## X2-Sc2SiO5
r2SCAN results
bandgap pressure coefficient α_P: 16.4 meV/GPa
calculated band gap volume deformation potential: -2.07 eV
calculated direct-gap volume deformation potential a_V: -2.25 eV
B: 126 GPa

## La6Ge2VS14 (space group P3, trigonal)
r2SCAN results
bandgap pressure coefficient α_P: -10.6 meV/GPa
calculated band gap volume deformation potential: 0.68 eV
calculated direct-gap volume deformation potential a_V: 0.59 eV
d(log moment)/d(log volume): 0.04
B: 63.7 GPa

## Mg2CoWO6 (space group P21/c, monoclinic)
r2SCAN+U results
bandgap pressure coefficient α_P: -20.2 meV/GPa
calculated band gap volume deformation potential: 3.07 eV
calculated direct-gap volume deformation potential a_V: 3.28 eV
d(log moment)/d(log volume): 0.03
B: 152 GPa

## AlAs
r2SCAN results
bandgap pressure coefficient α_P: -19.5 meV/GPa
calculated band gap volume deformation potential: 1.48 eV
calculated direct-gap volume deformation potential a_V: -8.55 eV
B: 75.9 GPa
experiment: bulk modulus = 77 GPa (zincblende)

## TaRhS4 (space group Pmn21)
r2SCAN+rVV10 results
bandgap pressure coefficient α_P: -42.1 meV/GPa
calculated band gap volume deformation potential: 1.45 eV
calculated direct-gap volume deformation potential a_V: 1.61 eV
B: 34.4 GPa

## AlH3 (space group Fd-3m, cubic)
r2SCAN results
bandgap pressure coefficient α_P: 106 meV/GPa
calculated band gap volume deformation potential: -3.99 eV
calculated direct-gap volume deformation potential a_V: 3.07 eV
B: 37.7 GPa
experiment: AlH3 (R-3c): bulk modulus = 40 GPa

## RbInS2 (space group C2/c, monoclinic)
r2SCAN+rVV10 results
bandgap pressure coefficient α_P: 82.2 meV/GPa
calculated band gap volume deformation potential: -2.42 eV
calculated direct-gap volume deformation potential a_V: -2.37 eV
B: 29.5 GPa

## La3YTi4O14 (space group R-3m, rhombohedral)
r2SCAN results
bandgap pressure coefficient α_P: 13.4 meV/GPa
calculated band gap volume deformation potential: -2.57 eV
calculated direct-gap volume deformation potential a_V: -2.57 eV
B: 192 GPa

## Rb3W2Cl9 (space group P63/mmc, hexagonal)
r2SCAN+U+rVV10 results
bandgap pressure coefficient α_P: -141 meV/GPa
calculated band gap volume deformation potential: 2.56 eV
d(log moment)/d(log volume): 0.23
B: 18.2 GPa

## Bi2NiPdO6 (space group P21/c, monoclinic)
r2SCAN+U results
bandgap pressure coefficient α_P: -8.1 meV/GPa
calculated band gap volume deformation potential: 0.88 eV
calculated direct-gap volume deformation potential a_V: 1.19 eV
d(log moment)/d(log volume): 0.11
B: 109 GPa

## alpha-SrGe(PO4)2
r2SCAN results
bandgap pressure coefficient α_P: 65.6 meV/GPa
calculated band gap volume deformation potential: -4.88 eV
B: 74.4 GPa

## Cu2CrS4 (space group I-42m, tetragonal)
r2SCAN+rVV10 results
bandgap pressure coefficient α_P: 15.5 meV/GPa
calculated band gap volume deformation potential: -0.43 eV
calculated direct-gap volume deformation potential a_V: -0.15 eV
B: 28.0 GPa